Simulation summary

Q: What does optB88-vdW//r2SCAN+rVV10 give for the reaction Mo(CO)6 → Mo(CO)5* + CO* at a full inhibitor layer of aniline (bound by aniline → C6H6N* + ½ H2; 2.0 per nm²) on clean W(110) (surface cell area 1.48 nm²) (remark: not checked against measurements; other bonds change too)?
A: The reaction energy from the separated reactants to the adsorbed products is -3.79 eV.

Q: What does HSE06-D3(BJ)//r2SCAN+rVV10 give for the reaction Te (adatom) + Ge (top layer) → Te (top layer) + Ge (adatom) (an adatom's exchange into the top layer) on clean Ge-terminated Si(001)-(2×1) (2.36 nm² supercell) (remark: not checked against measurements)?
A: The E$_{rxn}$ is -0.33 eV.

Q: What does rev-vdW-DF2 give for the reaction CH3NH* → CH2NH* + H* on N/Ti-terminated TiN(100) (remark: not checked against measurements)?
A: The reaction energy for separately adsorbed reactants and products is 1.07 eV.

Q: What does rev-vdW-DF2 on r2SCAN+rVV10 geometries give for the reaction Si-O + H2O → Si-OH + H-O of one molecule with one Si-O bond in CaMgSi$_{2}$O$_{6}$ (amorphous) (lowest of all such bonds tested) (remark: the same calculation in r2SCAN+rVV10 missed its lab check on reaction energies; a learned potential made the glass; the search is unsure in glasses with a metal)?
A: The overall reaction energy from the free gas molecule and guest-free glass to the product (negative if downhill) is -0.82 eV.

Task: estimate the RPBE//rev-vdW-DF2 result for CH$_{3}$NC(CH$_{3}$)O(ads) → CH$_{3}$C(O)NCH$_{2}$(ads) + H(ads) on the Ru(0001) surface (remark: not checked against measurements).
Answer: reaction energy for separately adsorbed reactants and products -0.19 eV

Q: What does r2SCAN+rVV10 give for the reaction CoCp(CO)2 → C7H4CoO2* + H* (by C-H scission; CoCp(CO)2 = dicarbonyl(cyclopentadienyl)cobalt) on native copper oxide modeled as Cu$_{2}$O(100) with 5.6 bridging OH nm⁻² (surface cell area 1.43 nm²) (remark: not checked against measurements)?
A: The reaction energy before product desorption, relative to the separated reactants, with the surface annealed is -0.99 eV.

Task: estimate the RPBE//rev-vdW-DF2 result for the reaction HCOOH* + Cl* → HCOO* + HCl* on Ir(111) (remark: not checked against measurements).
Answer: reaction energy for separately adsorbed reactants and products 0.53 eV

Q: What does rev-vdW-DF2 give for the elementary step AlH$_{2}$(N(CH$_{3}$)$_{2}$)* → AlH$_{2}$* + N(CH$_{3}$)$_{2}$* over the Al/Co-terminated CoAl(110) slab (remark: this method puts whole depositions too far uphill)?
A: The reaction energy for separately adsorbed reactants and products is 0.71 eV.

Q: What does r2SCAN+rVV10//rev-vdW-DF2 give for the decomposition of adsorbed SiBr$_{3}$N(CH$_{3}$)$_{2}$ to adsorbed SiBr$_{2}$N(CH$_{3}$)$_{2}$ and adsorbed Br on silicon-terminated TiSi(210) (indexed with b < c < a) (remark: not checked against measurements)?
A: The reaction energy for separately adsorbed reactants and products is -1.52 eV.

Q: What does RPBE//rev-vdW-DF2 give for the reaction Al(C2H5)2Br* → Al(C2H5)Br* + C2H5* on Al/Sc-terminated Al3Sc(111) (remark: this method puts whole depositions too far uphill)?
A: The reaction energy for separately adsorbed reactants and products is -0.12 eV.

Q: What does rev-vdW-DF2 give for the step in which adsorbed CHCHCHCHCHCC and adsorbed O react to give adsorbed CCHCHCHCHCC and adsorbed OH on Mo(110) (remark: not checked against measurements)?
A: The reaction energy for separately adsorbed reactants and products is 0.78 eV.

Task: estimate the r2SCAN+rVV10//rev-vdW-DF2 result for the reaction Al(CH3CH(CH2)CH3)3Cl* + Ti(N(CH3)2)2Cl* → Ti(CH3CH(CH2)CH3)(N(CH3)2)2Cl* + Al(CH3CH(CH2)CH3)2Cl* on Al-terminated γ-TiAl(110) (remark: this method puts whole depositions too far uphill; the slab's lower magnetic state isn't used).
Answer: reaction energy for separately adsorbed reactants and products -0.16 eV